DFT results

transition state for the oxidative addition reaction Pt(CH<sub>3</sub>)<sub>2</sub>(CO)<sub>2</sub> + GeH<sub>4</sub> → PtH(GeH<sub>3</sub>)(CH<sub>3</sub>)<sub>2</sub>(CO)<sub>2</sub> in the gas phase, on the singlet potential energy surface / ωB97X-D3(BJ) / Ge-H distance (breaking bond) 1.76 Å / Ge-H Mayer bond order (breaking bond) 0.62 / Pt-Ge distance (forming bond) 2.61 Å / Pt-Ge Mayer bond order (forming bond) 0.40 / Pt-H distance (forming bond) 1.74 Å / Pt-H Mayer bond order (forming bond) 0.33
the transition state of the gas-phase ligand exchange GeH2(CH3)2 + Al(CH3)3 → GeH(CH3)3 + AlH(CH3)2, singlet path / ωB97X-D3(BJ) / Ge-H distance (breaking bond) 1.82 Å / Ge-H Mayer bond order (breaking bond) 0.36 / Al-C distance (breaking bond) 2.08 Å / Al-C Mayer bond order (breaking bond) 0.70 / Ge-C distance (forming bond) 2.42 Å / Ge-C Mayer bond order (forming bond) 0.44
transition state in the aqueous cleavage of the Ge-H bond of Ge(SiH3)3-H (a cluster model of SiGe) by F⁻ with NH4⁺, 3 further explicit waters, etchant at 1 mol/L, its parts already together, direct path with no adduct; at this point: Ge-F forms, Ge-H breaks and H transfer / B3LYP-D4/C-PCM / Ge-H distance (bond to the leaving group) 2.007 Å / magnitude of the imaginary frequency 460 cm-1 / Ge-F distance (forming bond) 2.004 Å / angle between the forming bond and the bond to the leaving group 177 degrees
transition state in the aqueous cleavage of the Ge-H bond of Ge(GeH3)3-H (a cluster model of germanium) by water (helped by H3PO4), 3 further explicit waters, etchant at 1 mol/L, direct path with no adduct; at this point: Ge-O forms, Ge-H breaks and 3 H transfers / B3LYP-D4/C-PCM / Ge-H distance (bond to the leaving group) 1.805 Å / magnitude of the imaginary frequency 712 cm-1 / Ge-O distance (forming bond) 2.404 Å / angle between the forming bond and the bond to the leaving group 176 degrees